With GLLB-SC, we obtain for HgMgSnSe2S2 in C2 a calculated smallest direct gap of 2.522 eV.